Simulation summary

| Formula | System | Functional | Remark | Result |
|---|---|---|---|---|
| AlN(0001), with NH2 on three in four of the top Al atoms and NH3 on the rest, carrying the product of N-H* + Mo(NtBu)2(NMe2)2 → N-Mo(NtBu)2(NMe2)* + HNMe2 | H2 adsorbed, 1.00 nm² cell | r2SCAN+rVV10 | the polar slab has an unscreened field; the precursor's own reaction is doubtful | smallest adsorbate–substrate H–H separation 2.49 Å; Bader charge of the adsorbate 0.00 e |
| amorphous Si3N4 with 4.3 NH2 and 4.3 NH per nm² | H2 adsorbed on a full inhibitor layer of CF3COOH (bound by CF3COOH + NH2* → C2O2F3* + NH3; 3.4 per nm²), 1.16 nm² cell | r2SCAN+rVV10 | one patch of a glass that a learned potential made; the slab has a lower form | smallest adsorbate–substrate H–H separation 2.41 Å; Bader charge of the adsorbate 0.00 e |
| methylated amorphous SiO2 with 2.8 Si-CH3/nm² and 1.4 OH/nm² (model of SiOCH) | B2H6 adsorbed, 1.45 nm² cell | r2SCAN+rVV10 | one patch of a glass that a learned potential made; the slab may have a lower form | smallest adsorbate–substrate H–H separation 1.97 Å; Bader charge of the adsorbate 0.02 e |
| clean Mo(110) surface | H2 adsorbed on a full inhibitor layer of diethyl sulfide (bound by Et2S → C2H5S* + C2H5*; 2.6 per nm²), 1.54 nm² cell | r2SCAN+rVV10 | the reference surface relaxed to a lower form | smallest adsorbate–substrate H–H separation 2.63 Å; Bader charge of the adsorbate 0.00 e |
| H-terminated 4H-SiC(0001) (one H per surface Si atom) | bis(cyclopentadienyl)ruthenium adsorbed, 0.98 nm² cell | r2SCAN+rVV10 | on the hexagonally stacked one of this polytype's two terraces | smallest adsorbate–substrate H–H separation 2.42 Å; Bader charge of the adsorbate -0.01 e |
| amorphous Al2O3 surface with an OH density of 7.2 nm⁻² | H2 adsorbed on a full inhibitor layer of acetylacetone (enol) (bound by Hacac + OH* → C5H7O2* + H2O; 3.6 per nm²), 1.11 nm² cell | r2SCAN+rVV10 | one patch of a glass that a learned potential made; the slab has a lower form | smallest adsorbate–substrate H–H separation 2.00 Å; Bader charge of the adsorbate 0.00 e |
| amorphous HfO2 surface with an OH density of 6.7 nm⁻² | bis(ethylcyclopentadienyl)ruthenium adsorbed on a full inhibitor layer of 3-hexyne (bound by hexyne + H* → C6H11*; 2.5 per nm²), less one molecule per cell,, 1.19 nm² cell | r2SCAN+rVV10 | crowded by its periodic images; one patch of a glass that a learned potential made | smallest adsorbate–substrate H–H separation 1.91 Å; elevation of the precursor's Ru above the highest non-hydrogen atom of the undisturbed layer -0.9 Å; Bader charge of the adsorbate 0.03 e |
| Si(100)-(2×1), with one H on each dimer atom, carrying the product of Mo(CO)6 → Mo(CO)5* + CO | H2 adsorbed, 1.18 nm² cell | r2SCAN+rVV10 | - | smallest adsorbate–substrate H–H separation 2.53 Å |